| Crystal | System | Theory | Remark | Result |
|---|---|---|---|---|
| aqueous cleavage of the Si-O bond of Si(C(CH3)3)(OH)2-OSiH3 (a cluster model of a low-k film or a silane's monolayer) by OH⁻ | 3 further explicit waters, etchant at 1 mol/L, associative path | PBE0-D3(BJ)/SMD//B3LYP-D4 | this method missed its lab check | relative Gibbs energy of the pre-reactive complex (25 °C, separated reactants as zero) -12.8 kJ mol⁻¹; activation free energy from the separated reactants to the first transition state (Si–O bond formation) at 25 °C 68.8 kJ mol⁻¹; free energy of the adduct intermediate relative to the isolated reactants at 25 °C 48.0 kJ mol⁻¹; G$_{rel}$(TS2) at 25 °C (Si–O bond rupture, isolated reactants = 0) 60.4 kJ mol⁻¹; relative Gibbs energy of the post-reaction complex (25 °C, separated reactants as zero) -10.5 kJ mol⁻¹ |
| Si–N bond-breaking reaction of Si(NH$_2$)$_3$-N(SiH$_3$)$_2$ (a cluster representing silicon nitride) with HF and acetic acid in water | 3 further explicit waters, etchant at 1 mol/L, its parts already together, associative path | r²SCAN-D4/SMD//B3LYP-D4 | this method missed its lab check | relative Gibbs energy of the pre-reactive complex (25 °C, separated reactants as zero) -10.9 kJ mol⁻¹; activation free energy from the separated reactants to the first transition state (Si–F bond formation) at 25 °C 2.6 kJ mol⁻¹; ΔG for forming the first intermediate, an adduct, from the separate reactants at 25 °C -53.8 kJ mol⁻¹; free energy of intermediate 2 (an adduct) with respect to the isolated reactants at 25 °C -66.6 kJ mol⁻¹; G$_{rel}$ of the 3rd TS (Si-O bond-forming step, T = 25 °C, zero at separated reactants) -40.8 kJ mol⁻¹; Gibbs energy of the third reaction intermediate (adduct) minus the summed Gibbs energies of the individual reactants at 25 °C -58.9 kJ mol⁻¹ |
| the aqueous cleavage of the Si-O bond of Si(CH3)3-OSi(OH)3 (a cluster model of a silylated oxide or low-k film) by acid hydrolysis with H3O⁺ | 3 further explicit waters, etchant at 1 mol/L, direct path with no adduct | DLPNO-CCSD(T)/CBS//B3LYP-D4 plus ωB97M-V/SMD solvation | this method missed its lab check; probably too high, as the hydronium must stay beside the bond | relative Gibbs energy of the pre-reactive complex (25 °C, separated reactants as zero) 30.2 kJ mol⁻¹; Gibbs energy of the transition state relative to the separated reactants (Si-O forms, Si-O breaks and H transfer, 25 °C) 100.8 kJ/mol; relative Gibbs energy of the post-reaction complex (25 °C, separated reactants as zero) 49.8 kJ mol⁻¹ |
| aqueous cleavage of the Si-N bond of Si(NH2)2-NH in the ring Si(NH2)2NH(SiH2NH) (a cluster model of silicon nitride) by water | 3 further explicit waters, in pure water, associative path | ωB97M-V/SMD//B3LYP-D4 | this method missed its lab check | relative Gibbs energy of the pre-reactive complex (25 °C, separated reactants as zero) 17.8 kJ mol⁻¹; G$_{rel}$ of the Si–O bond-forming, H-transfer transition state TS1 (25 °C, zero at separated reactants) 73.5 kJ mol⁻¹; ΔG for forming the first intermediate, an adduct, from the separate reactants at 25 °C -19.4 kJ mol⁻¹; Gibbs energy ΔG of transition state 2 (transfer of hydrogen) relative to the infinitely separated reactants at 25 °C -6.2 kJ mol⁻¹; free energy of intermediate 2 (an adduct) with respect to the isolated reactants at 25 °C -16.3 kJ mol⁻¹; relative Gibbs energy of the post-reaction complex (25 °C, separated reactants as zero) -104.0 kJ mol⁻¹ |
| F⁻ attack on SiF$_3$-CH$_2$SiH$_3$ (a cluster representing SiC or SiCO) with Si–C cleavage in water | 3 further explicit waters, etchant at 1 mol/L, associative path | ωB97M-V/SMD//B3LYP-D4 | this method missed its lab check | relative Gibbs energy of the pre-reactive complex (25 °C, separated reactants as zero) 34.0 kJ mol⁻¹; ΔG for forming the first intermediate, an adduct, from the separate reactants at 25 °C -12.1 kJ mol⁻¹; Gibbs free energy of TS2 (Si–O bond formation) relative to the separated reactants at 25 °C 10.1 kJ mol⁻¹; free energy of intermediate 2 (an adduct) with respect to the isolated reactants at 25 °C 8.7 kJ mol⁻¹; Gibbs energy of the third transition state relative to the separated reactants (Si-C breaks and H transfer, 25 °C) 110.7 kJ/mol; relative Gibbs energy of the post-reaction complex (25 °C, separated reactants as zero) -100.5 kJ mol⁻¹ |
| breaking of the germanium–oxygen bond of Ge(OH)$_3$-OSiH$_3$, a cluster mimicking the oxide formed from SiGe, by the F⁻ ion in water | 3 further explicit waters, etchant at 1 mol/L, associative path | r²SCAN-D4/SMD//B3LYP-D4 | this method missed its lab check | relative Gibbs energy of the pre-reactive complex (25 °C, separated reactants as zero) 1.7 kJ mol⁻¹; activation free energy from the separated reactants to the first transition state (Ge–F bond formation) at 25 °C 10.2 kJ mol⁻¹; free energy of the adduct intermediate relative to the isolated reactants at 25 °C -2.1 kJ mol⁻¹; G$_{rel}$(TS2) at 25 °C (Ge–O bond rupture, isolated reactants = 0) 40.8 kJ mol⁻¹; relative Gibbs energy of the post-reaction complex (25 °C, separated reactants as zero) 7.6 kJ mol⁻¹ |
| aqueous cleavage of the Si-N bond of SiF-NH at a corner of the cage Si4(NH)6, whose other corners bear H (a cluster model of silicon nitride) by water | 3 further explicit waters, in pure water, associative path | ωB97M-V/SMD//B3LYP-D4 | this method missed its lab check | relative Gibbs energy of the pre-reactive complex (25 °C, separated reactants as zero) 14.7 kJ mol⁻¹; free energy of TS1 with respect to the isolated reactants at 25 °C (Si–O formation with 3 H transfers) 76.7 kJ mol⁻¹; ΔG for forming the first intermediate, an adduct, from the separate reactants at 25 °C -30.2 kJ mol⁻¹; free energy of intermediate 2 (an adduct) with respect to the isolated reactants at 25 °C -29.3 kJ mol⁻¹; G$_{rel}$(TS2) at 25 °C (Si–N bond rupture, isolated reactants = 0) -25.6 kJ mol⁻¹; relative Gibbs energy of the post-reaction complex (25 °C, separated reactants as zero) -98.1 kJ mol⁻¹ |
| the aqueous cleavage of the Si-O bond of Si(OH)3-OAs(OH)2 (a cluster model of arsenic-doped oxide) by HF with H3O⁺ | 3 further explicit waters, etchant at 1 mol/L, its parts already together, associative path | LC-ωPBE-D3(BJ)/SMD//B3LYP-D4 | this method missed its lab check | relative Gibbs energy of the pre-reactive complex (25 °C, separated reactants as zero) 16.7 kJ mol⁻¹; G$_{rel}$ of the Si–F bond-forming, H-transfer transition state TS1 (25 °C, zero at separated reactants) 53.9 kJ mol⁻¹; ΔG for forming the first intermediate, an adduct, from the separate reactants at 25 °C 19.9 kJ mol⁻¹; TS2 free energy vs. free reactants (2 H transfers, 25 °C) 45.2 kJ mol⁻¹; free energy of intermediate 2 (an adduct) with respect to the isolated reactants at 25 °C 39.6 kJ mol⁻¹; Gibbs energy of the third reaction intermediate (adduct) minus the summed Gibbs energies of the individual reactants at 25 °C 28.0 kJ mol⁻¹ |
| Si(CH$_3$)(OH)$_2$-OSiH$_3$ + H2O reaction (aqueous, HF-assisted, Si-O cleavage, low-k OSG cluster model) | 3 further explicit waters, etchant at 1 mol/L, direct path with no adduct | PBE0-D3(BJ)/SMD//B3LYP-D4 | this method missed its lab check | relative Gibbs energy of the pre-reactive complex (25 °C, separated reactants as zero) 14.0 kJ mol⁻¹; Gibbs energy at 25 °C of the activated complex (forming Si···O, breaking Si···O, transfer of 5 H) minus that of the isolated reactants 92.9 kJ mol⁻¹; relative Gibbs energy of the post-reaction complex (25 °C, separated reactants as zero) 35.6 kJ mol⁻¹ |
| the aqueous oxidation of the Si-H bond of Si(SiH3)(CH3)(OH)-H (a cluster model of silicon with carbon) by HO2⁻ | 3 further explicit waters, etchant at 1 mol/L, multistep oxidation | DLPNO-CCSD(T)/CBS//B3LYP-D4 plus ωB97M-V/SMD solvation | this method missed its lab check | relative Gibbs energy of the pre-reactive complex (25 °C, separated reactants as zero) -6.1 kJ mol⁻¹; free energy of the adduct intermediate relative to the isolated reactants at 25 °C 15.5 kJ mol⁻¹; TS2 free energy relative to the sum of the isolated reactants (H-O forms as Si-H and O-O break with H transfer, T = 25 °C) 47.7 kJ mol⁻¹; relative Gibbs energy of the post-reaction complex (25 °C, separated reactants as zero) -449.4 kJ mol⁻¹ |
| H$_2$SO$_4$-assisted water attack on B(OH)$_2$–OSi(OH)$_3$ with B–O bond rupture in the aqueous phase (molecular model of borosilicate glass) | 3 further explicit waters, etchant at 1 mol/L, its parts already together, associative path | ωB97M-V/C-PCM//B3LYP-D4 | this method missed its lab check | relative Gibbs energy of the pre-reactive complex (25 °C, separated reactants as zero) 19.5 kJ mol⁻¹; activation free energy from the separated reactants to the first transition state (B–O bond formation) at 25 °C 50.6 kJ mol⁻¹; ΔG for forming the first intermediate, an adduct, from the separate reactants at 25 °C 28.8 kJ mol⁻¹; free energy of intermediate 2 (an adduct) with respect to the isolated reactants at 25 °C 62.5 kJ mol⁻¹; Gibbs free energy of TS3 (B-O bond cleavage) relative to the separated reactants at 25 °C 64.8 kJ mol⁻¹; relative Gibbs energy of the post-reaction complex (25 °C, separated reactants as zero) 15.7 kJ mol⁻¹ |
| hydrolysis of the Ga–P bond in the GaP cluster model GaCl$_2$(H$_2$O)-PH$_2$ by H2O in aqueous solution | 3 further explicit waters, in pure water, hydrolysis | ωB97M-V/C-PCM//B3LYP-D4 | this method missed its lab check; includes the metal's uptake of water; the metal may hold too few waters | relative Gibbs energy of the pre-reactive complex (25 °C, separated reactants as zero) -9.6 kJ mol⁻¹; TS1 Gibbs energy minus the sum of the isolated reactant Gibbs energies (H transfer, T = 25 °C) 52.2 kJ mol⁻¹; G(intermediate) − G(separated reactants) at 25 °C (bond intact, no new metal-bound group other than water) 5.8 kJ mol⁻¹; relative Gibbs energy of the post-reaction complex (25 °C, separated reactants as zero) -12.6 kJ mol⁻¹ |
| the aqueous oxidation of the Si-H bond of SiH(SiH3)2-H (a cluster model of silicon) by H2O2 with NH3 | 3 further explicit waters, etchant at 1 mol/L, its parts already together, multistep oxidation | LC-ωPBE-D3(BJ)/SMD//B3LYP-D4 | this method missed its lab check | relative Gibbs energy of the pre-reactive complex (25 °C, separated reactants as zero) 25.1 kJ mol⁻¹; activation free energy from the separated reactants to the first transition state (Si–O bond formation) at 25 °C 63.2 kJ mol⁻¹; free energy of the adduct intermediate relative to the isolated reactants at 25 °C 61.6 kJ mol⁻¹; ΔG‡ of TS2 measured from the separated reactants at 25 °C (H–O formation with Si–H and O–O scission) 132.8 kJ mol⁻¹; relative Gibbs energy of the post-reaction complex (25 °C, separated reactants as zero) -381.6 kJ mol⁻¹ |
| aqueous cleavage of the Si-Si bond of SiH(OH)-SiH2 in the ring SiH(OH)(SiH2)3 (a cluster model of amorphous silicon) by water | 3 further explicit waters, in pure water, direct path with no adduct | ωB97M-V/C-PCM//B3LYP-D4 | this method missed its lab check | relative Gibbs energy of the pre-reactive complex (25 °C, separated reactants as zero) 17.1 kJ mol⁻¹; G(TS1) − G(separated reactants) for Si–O formation, Si–Si cleavage and H transfer at 25 °C 67.8 kJ mol⁻¹; ΔG(separated reactants → intermediate) at 25 °C, with the bond cleaved and a new substituent on the central atom 34.4 kJ mol⁻¹; TS2 free energy vs. free reactants (2 H transfers, 25 °C) 38.5 kJ mol⁻¹; relative Gibbs energy of the post-reaction complex (25 °C, separated reactants as zero) -124.5 kJ mol⁻¹ |
| Mo-O bond breaking by HCl(aq) in MoO$_3$ modeled as a MoO$_2$(OH)-OMoO$_2$OH cluster | 3 further explicit waters, etchant at 1 mol/L, its parts already together, a path on which the metal first binds the new group | r²SCAN-D4/SMD//B3LYP-D4 | this method missed its lab check; includes the metal's uptake of water; the metal may hold too few waters; forms with a further bridge, which can be much lower, were left out | relative Gibbs energy of the pre-reactive complex (25 °C, separated reactants as zero) -7.9 kJ mol⁻¹; activation free energy from the separated reactants to the first transition state (Mo–Cl bond formation) at 25 °C 12.0 kJ mol⁻¹; free energy of intermediate 1 (bond not yet cleaved, new ligand other than water bound to the metal) at 25 °C with respect to the separated reactants -14.4 kJ mol⁻¹; Gibbs energy ΔG of transition state 2 (transfer of hydrogen) relative to the infinitely separated reactants at 25 °C 17.3 kJ mol⁻¹; Gibbs free energy of the second intermediate (bond intact, new non-water ligand on the metal) relative to the separated reactants at 25 °C 23.3 kJ mol⁻¹; Gibbs free energy of TS3 (Mo-O bond cleavage) relative to the separated reactants at 25 °C 66.1 kJ mol⁻¹ |
| the aqueous cleavage of the Zr-O bond of Zr(OH)2F-OZr(OH)3 (a cluster model of ZrO2) by HCl | 3 further explicit waters, etchant at 1 mol/L, its parts already together, a path on which the metal first binds the new group | r²SCAN-D4/SMD//B3LYP-D4 | this method missed its lab check; includes the metal's uptake of water; the metal may hold too few waters; forms with a further bridge, which can be much lower, were left out | relative Gibbs energy of the pre-reactive complex (25 °C, separated reactants as zero) -86.5 kJ mol⁻¹; activation free energy from the separated reactants to the first transition state (Zr–Cl bond formation) at 25 °C -70.8 kJ mol⁻¹; G$_{rel}$ of the intermediate after coordination of a new non-water ligand to the metal and before bond cleavage (25 °C, reference: separated reactants) -109.0 kJ mol⁻¹; G$_{rel}$(TS2) at 25 °C (Zr–O bond rupture, isolated reactants = 0) -60.5 kJ mol⁻¹; relative Gibbs energy of the post-reaction complex (25 °C, separated reactants as zero) -78.6 kJ mol⁻¹ |
| attack by OH⁻(aq) on the SiON model cluster Si(OSiH$_3$)$_2$(NH$_2$)-NHSiH$_3$ with rupture of the Si–N bond | 3 further explicit waters, etchant at 1 mol/L, associative path | LC-ωPBE-D3(BJ)/SMD//B3LYP-D4 | this method missed its lab check | relative Gibbs energy of the pre-reactive complex (25 °C, separated reactants as zero) 36.2 kJ mol⁻¹; activation free energy from the separated reactants to the first transition state (Si–O bond formation) at 25 °C 55.7 kJ mol⁻¹; ΔG for forming the first intermediate, an adduct, from the separate reactants at 25 °C 17.2 kJ mol⁻¹; Gibbs energy ΔG of transition state 2 (transfer of hydrogen) relative to the infinitely separated reactants at 25 °C 47.5 kJ mol⁻¹; free energy of intermediate 2 (an adduct) with respect to the isolated reactants at 25 °C 42.7 kJ mol⁻¹; Gibbs free energy of TS3 (Si-N bond cleavage) relative to the separated reactants at 25 °C 48.0 kJ mol⁻¹ |
| H$_3$O⁺-assisted cleavage of the Ga–O bond by HF in water for the Ga(OH)F(H$_2$O)-OGa(OH)$_2$(H$_2$O) cluster model of Ga$_2$O$_3$ | 3 further explicit waters, etchant at 1 mol/L, its parts already together, a path on which the metal first binds the new group | PBE0-D3(BJ)/SMD//B3LYP-D4 | this method missed its lab check; includes the metal's uptake of water; the metal may hold too few waters; forms with a further bridge, which can be much lower, were left out | relative Gibbs energy of the pre-reactive complex (25 °C, separated reactants as zero) -36.6 kJ mol⁻¹; activation free energy from the separated reactants to the first transition state (Ga–F bond formation) at 25 °C -15.4 kJ mol⁻¹; G$_{rel}$ of the intermediate after coordination of a new non-water ligand to the metal and before bond cleavage (25 °C, reference: separated reactants) -58.1 kJ mol⁻¹; ΔG‡ of the second TS (Ga–O scission with H transfer, 25 °C) measured from the separated reactants -19.2 kJ mol⁻¹; relative Gibbs energy of the post-reaction complex (25 °C, separated reactants as zero) -38.8 kJ mol⁻¹ |
| aqueous cleavage of the Si-O bond of Si(CH3)-O at a corner of the cage Si4O6, whose other corners bear H (a cluster model of a low-k organosilicate) by H3PO4 | 3 further explicit waters, etchant at 1 mol/L, associative path | LC-ωPBE-D3(BJ)/SMD//B3LYP-D4 | this method missed its lab check | relative Gibbs energy of the pre-reactive complex (25 °C, separated reactants as zero) 28.6 kJ mol⁻¹; free energy of the adduct intermediate relative to the isolated reactants at 25 °C 62.4 kJ mol⁻¹; ΔG(separated reactants → TS2) for Si–O bond cleavage with 2 transfers of H at 25 °C 65.7 kJ mol⁻¹; relative Gibbs energy of the post-reaction complex (25 °C, separated reactants as zero) -48.5 kJ mol⁻¹ |
| the aqueous cleavage of the Si-C bond of Si(OH)3-CH3 (a cluster model of a low-k organosilicate) by acid hydrolysis with H3O⁺ | 3 further explicit waters, etchant at 1 mol/L, dissociative path | r²SCAN-D4/SMD//B3LYP-D4 | this method missed its lab check; probably too high, as the hydronium must stay beside the bond | relative Gibbs energy of the pre-reactive complex (25 °C, separated reactants as zero) 19.4 kJ mol⁻¹; Gibbs energy of the first transition state relative to the separated reactants (Si-C breaks and H transfer, 25 °C) 159.2 kJ/mol; ΔG of INT relative to isolated reactants at 25 °C (bond broken, vacated site empty) 120.7 kJ mol⁻¹; relative Gibbs energy of the post-reaction complex (25 °C, separated reactants as zero) -52.4 kJ mol⁻¹ |
| acid hydrolysis of the Si–Si bond in the silicon cluster model Si(SiH$_3$)$_2$(OH)-SiH$_3$ by H$_3$O⁺ in aqueous solution | 3 further explicit waters, etchant at 1 mol/L, direct path with no adduct | ωB97M-V/SMD//B3LYP-D4 | this method missed its lab check; probably too high, as the hydronium must stay beside the bond | relative Gibbs energy of the pre-reactive complex (25 °C, separated reactants as zero) 28.6 kJ mol⁻¹; Gibbs free energy of the transition state (Si–O formation, Si–Si cleavage and 3 H transfers) relative to the separated reactants at 25 °C 160.5 kJ mol⁻¹; relative Gibbs energy of the post-reaction complex (25 °C, separated reactants as zero) -45.2 kJ mol⁻¹ |
| the aqueous oxidation of the Si-Si bond of SiH2(OH)-Si(GeH3)3 (a cluster model of SiGe) by H2O2 | 3 further explicit waters, etchant at 1 mol/L, multistep oxidation | LC-ωPBE-D3(BJ)/SMD//B3LYP-D4 | this method missed its lab check | relative Gibbs energy of the pre-reactive complex (25 °C, separated reactants as zero) 23.3 kJ mol⁻¹; ΔG for forming the first intermediate, an adduct, from the separate reactants at 25 °C 90.7 kJ mol⁻¹; free energy of intermediate 2 (an adduct) with respect to the isolated reactants at 25 °C 43.3 kJ mol⁻¹; Gibbs energy of the third transition state relative to the separated reactants (Si-O forms, Si-Si breaks, O-O breaks and 2 H transfers, 25 °C) 121.2 kJ/mol; relative Gibbs energy of the post-reaction complex (25 °C, separated reactants as zero) -472.7 kJ mol⁻¹ |
| the aqueous oxidation of the Ga-P bond of Ga(OH)2(H2O)-PH2 (a cluster model of GaP) by HO2⁻ | 3 further explicit waters, etchant at 1 mol/L, multistep oxidation | LC-ωPBE-D3(BJ)/SMD//B3LYP-D4 | this method missed its lab check; includes the metal's uptake of water; the metal may hold too few waters | relative Gibbs energy of the pre-reactive complex (25 °C, separated reactants as zero) -44.3 kJ mol⁻¹; Gibbs energy of the first transition state relative to the separated reactants (P-O forms and O-O breaks, 25 °C) 79.8 kJ/mol; Gibbs energy of the first intermediate relative to the separated reactants (with the bond whole and no new group other than water on the metal after the oxidant has split, 25 °C) -313.9 kJ/mol; TS2 free energy vs. free reactants (2 H transfers, 25 °C) -314.2 kJ mol⁻¹; Gibbs energy of the second intermediate relative to the separated reactants (with the bond whole and no new group other than water on the metal after the oxidant has split, 25 °C) -384.6 kJ/mol; Gibbs energy of the third transition state relative to the separated reactants (Ga-O forms, Ga-P breaks and 2 H transfers, 25 °C) -322.2 kJ/mol |
| aqueous cleavage of the Si-O bond of Si(CH=CH2)(OH)2-OSiH3 (a cluster model of a low-k film or a silane's monolayer) by F⁻ | 3 further explicit waters, etchant at 1 mol/L, associative path | DLPNO-CCSD(T)/CBS//B3LYP-D4 plus ωB97M-V/SMD solvation | this method missed its lab check | relative Gibbs energy of the pre-reactive complex (25 °C, separated reactants as zero) 20.6 kJ mol⁻¹; activation free energy from the separated reactants to the first transition state (Si–F bond formation) at 25 °C 44.2 kJ mol⁻¹; free energy of the adduct intermediate relative to the isolated reactants at 25 °C 35.9 kJ mol⁻¹; G$_{rel}$(TS2) at 25 °C (Si–O bond rupture, isolated reactants = 0) 63.5 kJ mol⁻¹; relative Gibbs energy of the post-reaction complex (25 °C, separated reactants as zero) 33.0 kJ mol⁻¹ |
| the aqueous cleavage of the Si-O bond of Si(OH)-O at a corner of the cage Si4O6, whose other corners bear H (a cluster model of SiO2) by HF with H3O⁺ | 3 further explicit waters, etchant at 1 mol/L, its parts already together, associative path | ωB97M-V/SMD//B3LYP-D4 | this method missed its lab check | relative Gibbs energy of the pre-reactive complex (25 °C, separated reactants as zero) 35.6 kJ mol⁻¹; G$_{rel}$ of the Si–F bond-forming, H-transfer transition state TS1 (25 °C, zero at separated reactants) 48.6 kJ mol⁻¹; free energy of the adduct intermediate relative to the isolated reactants at 25 °C 38.9 kJ mol⁻¹; ΔG‡ of the second TS (Si–O scission with H transfer, 25 °C) measured from the separated reactants 42.1 kJ mol⁻¹; relative Gibbs energy of the post-reaction complex (25 °C, separated reactants as zero) -58.3 kJ mol⁻¹ |
| breaking of the Si–N bond by two molecules of aqueous HF in a Si(NH$_2$)$_3$-NH$_2$ cluster representing silicon nitride | 3 further explicit waters, etchant at 1 mol/L, its parts already together, associative path | r²SCAN-D4/SMD//B3LYP-D4 | this method missed its lab check | relative Gibbs energy of the pre-reactive complex (25 °C, separated reactants as zero) -21.7 kJ mol⁻¹; activation free energy from the separated reactants to the first transition state (Si–F bond formation) at 25 °C -5.7 kJ mol⁻¹; ΔG for forming the first intermediate, an adduct, from the separate reactants at 25 °C -58.7 kJ mol⁻¹; TS2 free energy vs. free reactants (2 H transfers, 25 °C) -60.4 kJ mol⁻¹; free energy of intermediate 2 (an adduct) with respect to the isolated reactants at 25 °C -94.9 kJ mol⁻¹; Gibbs free energy of TS3 (Si-N bond cleavage) relative to the separated reactants at 25 °C -52.1 kJ mol⁻¹ |
| the aqueous cleavage of the Si-H bond of Si(SiH3)3-H (a cluster model of silicon) by NH3 | 3 further explicit waters, etchant at 1 mol/L, direct path with no adduct | PBE0-D3(BJ)/SMD//B3LYP-D4 | this method missed its lab check | relative Gibbs energy of the pre-reactive complex (25 °C, separated reactants as zero) 32.3 kJ mol⁻¹; free energy of TS1 (forming Si-N, breaking Si-H) relative to isolated reactants at 25 °C 153.8 kJ mol⁻¹; ΔG(separated reactants → intermediate) at 25 °C, with the bond cleaved and a new substituent on the central atom 145.8 kJ mol⁻¹; relative Gibbs energy of the post-reaction complex (25 °C, separated reactants as zero) 27.1 kJ mol⁻¹ |
| the aqueous cleavage of the Si-Si bond of SiH(OH)2-SiH3 (a cluster model of silicon) by water | 3 further explicit waters, in pure water, direct path with no adduct | r²SCAN-D4/SMD//B3LYP-D4 | this method missed its lab check | relative Gibbs energy of the pre-reactive complex (25 °C, separated reactants as zero) 1.1 kJ mol⁻¹; G(TS1) − G(separated reactants) for Si–O formation, Si–Si cleavage and H transfer at 25 °C 85.6 kJ mol⁻¹; ΔG(separated reactants → intermediate) at 25 °C, with the bond cleaved and a new substituent on the central atom 58.8 kJ mol⁻¹; relative Gibbs energy of the post-reaction complex (25 °C, separated reactants as zero) -102.4 kJ mol⁻¹ |
| the aqueous cleavage of the Si-O bond of Si(OSiH3)F2-OSiH3 (a cluster model of SiO2) by HF | 6 further explicit waters, etchant at 1 mol/L, associative path | PBE0-D3(BJ)/SMD//B3LYP-D4 | this method missed its lab check | relative Gibbs energy of the pre-reactive complex (25 °C, separated reactants as zero) 39.7 kJ mol⁻¹; activation free energy from the separated reactants to the first transition state (Si–F bond formation) at 25 °C 43.1 kJ mol⁻¹; ΔG for forming the first intermediate, an adduct, from the separate reactants at 25 °C 13.9 kJ mol⁻¹; Gibbs free energy of TS2 (Si–O bond formation) relative to the separated reactants at 25 °C 47.1 kJ mol⁻¹; free energy of intermediate 2 (an adduct) with respect to the isolated reactants at 25 °C 43.4 kJ mol⁻¹; ΔG(TS3, H transfer) vs. separated reactants at 25 °C 53.0 kJ mol⁻¹ |
| Si–N bond-breaking reaction of Si(NHSiH$_3$)$_2$(OH)-NHSiH$_3$ (a cluster representing silicon nitride) with F⁻ and NH$_4$⁺ in water | 3 further explicit waters, etchant at 1 mol/L, its parts already together, associative path | r²SCAN-D4/SMD//B3LYP-D4 | this method missed its lab check | relative Gibbs energy of the pre-reactive complex (25 °C, separated reactants as zero) 10.6 kJ mol⁻¹; activation free energy from the separated reactants to the first transition state (Si–F bond formation) at 25 °C 77.3 kJ mol⁻¹; free energy of the adduct intermediate relative to the isolated reactants at 25 °C 19.6 kJ mol⁻¹; G$_{rel}$(TS2) at 25 °C (Si–N bond rupture, isolated reactants = 0) 20.1 kJ mol⁻¹; relative Gibbs energy of the post-reaction complex (25 °C, separated reactants as zero) -4.5 kJ mol⁻¹ |
| F⁻ attack on Si(OH)$_3$-CH$_2$SiH$_3$ (a cluster representing SiC or SiCO) with Si–C cleavage in water | 1 further explicit water, etchant at 1 mol/L, associative path | ωB97M-V/C-PCM//B3LYP-D4 | this method missed its lab check; with so few waters the separated reactants lie too high, so the etchant seems too reactive | relative Gibbs energy of the pre-reactive complex (25 °C, separated reactants as zero) -14.8 kJ mol⁻¹; activation free energy from the separated reactants to the first transition state (Si–F bond formation) at 25 °C 14.3 kJ mol⁻¹; free energy of the adduct intermediate relative to the isolated reactants at 25 °C 2.8 kJ mol⁻¹; free energy of the second transition state (Si–C bond breaking and hydrogen transfer) relative to the isolated reactants at 25 °C 89.4 kJ mol⁻¹; relative Gibbs energy of the post-reaction complex (25 °C, separated reactants as zero) -72.4 kJ mol⁻¹ |
| Si–Si bond cleavage in the silicon cluster model Si(SiH$_3$)$_2$(OH)-SiH$_3$ by aqueous HO$_2$⁻ with the O–O bond left intact | 3 further explicit waters, etchant at 1 mol/L, associative path | ωB97M-V/SMD//B3LYP-D4 | this method missed its lab check | relative Gibbs energy of the pre-reactive complex (25 °C, separated reactants as zero) -14.7 kJ mol⁻¹; activation free energy from the separated reactants to the first transition state (Si–O bond formation) at 25 °C 17.1 kJ mol⁻¹; ΔG for forming the first intermediate, an adduct, from the separate reactants at 25 °C 1.0 kJ mol⁻¹; ΔG$_{TS2}$ (Si-Si breaking, T = 25 °C, relative to the free reactants) 30.6 kJ mol⁻¹; Gibbs energy of the 2nd intermediate with respect to the infinitely separated reactants at 25 °C (bond ruptured, new group attached to the centre) 16.8 kJ mol⁻¹; ΔG(TS3, H transfer) vs. separated reactants at 25 °C 18.4 kJ mol⁻¹ |